1. Al₁₄Ca₁₃ [No. 12]: DFT-r2SCAN compression modulus 43 GPa
2. GaFeMn [No. 62]: DFT-r2SCAN compression modulus 126 GPa
3. ZnBaGeS₄ [No. 23]: DFT-r2SCAN compression modulus 34 GPa
4. CuTh₂ [No. 140]: DFT-PBEsol compression modulus 83 GPa